{"formula": "gaseous InH2I", "case": "name: dihydridoiodoindium", "xc": "ωB97M-V//ωB97X-D3(BJ)", "proportion of In 5p character in the extra electron's orbital in the optimised anion structure [%]": 54, "proportion of In 5s character in the extra electron's orbital in the optimised anion structure [%]": 19, "proportion of H 1s character in the extra electron's orbital in the optimised anion structure [%]": 12, "proportion of I 5p character in the extra electron's orbital in the optimised anion structure [%]": 9, "proportion of the added electron's orbital lying outside the occupied shells of the free atoms at the optimized anion geometry [%]": 6, "RMS radius of the excess-electron orbital in the relaxed anion [angstrom]": 2.2}
{"formula": "second transition state in the aqueous cleavage of the Si-C bond of Si(OH)3-CH2CH2SiH3 (a cluster model of SiC or SiCO) by HF", "case": "3 further explicit waters, etchant at 1 mol/L, associative path; at this point: Si-C breaks and 2 H transfers", "xc": "B3LYP-D4/C-PCM", "d(Si–C) for the bond to the leaving group [angstrom]": 2.146, "magnitude of the imaginary wavenumber [cm⁻¹]": 1338}
{"formula": "P21/c monoclinic phase of Hf₀.₅Zr₀.₅O₂ with Si dopants occupying 6.25% of cation sites", "case": "coherent with the (001) plane of the polar phase at -2% biaxial strain, in its own most stable orientation, one SQS supercell (Hf₁₅Zr₁₅Si₂O₆₄)", "xc": "r²SCAN+rVV10", "remark": "the monoclinic phase is strongly distorted", "mass density [g/cm^3]": 7.819, "effective frequency of the polar phonons [cm⁻¹]": 339}
{"formula": "insertion reaction SiH₄ + GeH₂ → GeH₃SiH₃ in the gas phase", "xc": "PW6B95-D3(BJ)//ωB97X-D3(BJ)", "remark": "the same calculation in ωB97M-V missed its lab check on activation energies", "298 K activation enthalpy for the singlet channel measured from the separated-reactant asymptote [kJ mol⁻¹]": -22.8}
{"formula": "splitting of chemisorbed C₂H₆ into adsorbed C₂H₅ and a hydrogen adatom on Si-terminated NbSi₂(101̄2)", "xc": "rev-vdW-DF2", "remark": "this method missed its lab check", "forward activation barrier from the adsorbed reactant [eV]": 1.09, "transition-state energy referenced to the vapour-phase reactant [eV]": 0.86}
{"formula": "LiCaPb", "sg": "P6̄m2", "case": "geometry optimized at the r²SCAN level", "xc": "PBEsol + Boltzmann transport with a constant mean free path", "remark": "the same calculation in r2SCAN missed its lab check", "weak-field ordinary Hall coefficient at 295 K with the magnetic field along the a axis [×10⁻¹⁰ m³/C]": 14.4, "ordinary Hall coefficient R0 in the low-field limit (T = 295 K, H ∥ c, negative for electrons) [×10⁻¹⁰ m³/C]": 15.9, "directional mean of the ordinary Hall coefficient for ωcτ ≪ 1 at 295 K (RH < 0 for electrons) [×10⁻¹⁰ m³/C]": 14.9}
{"formula": "FSG dielectric (SiOF) with [F] = 7 at.% (Si₃₆F₈O₆₈)", "case": "one NH3 molecule, saddle-point configuration in one cell's bottleneck window, ringed by 10 Si and 10 O, centered 1.72 Å from the nearest glass atom before guest insertion, minimum N–Si separation 2.00 Å", "xc": "r²SCAN+rVV10", "remark": "the glass is a bond-switching model", "highest harmonic vibrational wavenumber of the guest in the rigid glass [cm⁻¹]": 3520, "harmonic wavenumber ν̃ of the 2nd highest guest mode in a rigid glass matrix [cm⁻¹]": 3470, "3rd highest guest harmonic frequency in the frozen-host approximation [cm⁻¹]": 3390, "4th highest guest harmonic frequency in the frozen-host approximation [cm⁻¹]": 1620, "5th highest guest harmonic frequency in the frozen-host approximation [cm⁻¹]": 1620, "6th highest guest harmonic frequency in the frozen-host approximation [cm⁻¹]": 1330}
{"formula": "a single Pt adatom on Si(100)-(2×1), with one H on each dimer atom", "case": "including any reaction with the surface", "xc": "rev-vdW-DF2", "remark": "the same calculation in r2SCAN+rVV10 missed its lab check; it reacts with the surface, and a lower structure may well be missing; the program warned about an electronic state", "binding energy relative to the free atom (positive = bound) [eV]": 4.99}
{"formula": "standard-density a-SiO₂ network prepared by the bond-switch technique", "case": "reaction Si-O + H2O → Si-OH + H-O of one molecule with one Si-O bond, one site chosen for a low-lying TS, d(Si–O) = 1.63 Å, ∠Si–O–Si = 130°, 4 O on the attacked Si, 2 Si on the leaving O", "xc": "r²SCAN+rVV10", "remark": "this method missed its lab check on reaction energies; the glass is a bond-switching model", "energy change on reaction, starting from the free gas and the gas-free glass (negative when favoured) [eV]": -0.47}
{"formula": "Hf₀.₅Zr₀.₅O₂ in the tetragonal P42/nmc phase with 6.25% carbon substitution on the cation sublattice", "case": "zero pressure, one Hf₁₅Zr₁₅C₂O₆₄ SQS", "xc": "GGA-PBEsol", "remark": "not checked against measurements; the tetragonal cell is distorted, and is tetragonal only on average", "mean optical dielectric constant": 5.16}
{"formula": "cyclo[CH(SiCl2)CHCHCHCH] adsorbed on Si-terminated TaSi2(10-12)", "xc": "rev-vdW-DF2", "net Bader charge of the adsorbate [e]": -1.70, "adsorption-induced work function change at a coverage of one adsorbate per 1.53 nm² [eV]": -0.23, "highest harmonic wavenumber of the adsorbate [cm⁻¹]": 3127}
{"formula": "gas-phase dissociation ZnH(OSiMe3) → ZnH + OSiMe3", "xc": "r²SCAN-D4//ωB97X-D3(BJ)", "remark": "not checked against measurements", "0 K bond dissociation energy [eV]": 4.40}
{"formula": "amorphous Ga2O3", "case": "O atom (bonded to 3 Ga; 2.76 Å from the defect) at an O vacancy holding one H (charge +1; as H on metal; the missing O was bonded to 3 Ga; nearest metals Ga at 1.7 Å, Ga at 1.9 Å, Ga at 2.1 Å, Ga at 3.3 Å and Ga at 3.4 Å)", "xc": "r²SCAN", "remark": "such values missed their lab check; a learned potential made the glass", "nuclear quadrupole coupling constant C_Q of ¹⁷O [MHz]": 5.91, "quadrupolar asymmetry": 0.38}
{"formula": "gaseous MoCp2Br2", "case": "name: dibromobis(cyclopentadienyl)molybdenum", "xc": "ωB97M-V//ωB97X-D3(BJ)", "multiplicity of the most stable spin state": 1}
{"formula": "CF2 adsorbed on TiN(111), with a full layer of O in the places of the next N", "case": "coverage 1.08 per nm², intact", "xc": "rev-vdW-DF2", "remark": "an idealized termination", "shortest C-Ti bond length between adsorbate and surface [angstrom]": 2.13}
{"formula": "otherwise H-covered 4H-SiC(000-1) with bilayer steps", "case": "reaction CH3* + H* → CH4(g) (recombinative desorption) at two neighbouring atoms of a step's edge (Si-CH3 and Si-H), 2.62 nm² cell", "xc": "r²SCAN+rVV10", "TS distance between the C and H atoms that become bonded [angstrom]": 1.25, "d(Si–C) at the TS (bond cleaved) [angstrom]": 2.29, "d(Si–H) at the TS (bond cleaved) [angstrom]": 2.11, "lower bound on the imaginary vibrational wavenumber of the transition state [cm⁻¹]": 601}